crystal, symmetry, theory, calculated electronic band gap [eV]
Au4ScZr3, I4mm, HISS+SOC, 0.0